Calculated properties

Formula & Symmetry & System & Method & Result \\
\hline
Sc2GaN3 & P2/m & - & DFT (LDA) & average volume per atom 10.4 A^3/atom \\
TaPd2 & Immm & (001) in-plane biaxial strain of +2.4% & hybrid DFT (HSE06) & lowest optical phonon frequency at Γ (imaginary shown as negative) 110.0 cm-1 \\
Si2Ge3C & Imm2 & - & DFT (r2SCAN) & longest center-to-vertex distance in the Si coordination polyhedron 2.397 Å \\
Rb2CdF2Cl2 & I4/mmm & under 1.5 GPa pressure & AM05 & lowest optical phonon frequency at Γ (imaginary shown as negative) 54.90 cm-1 \\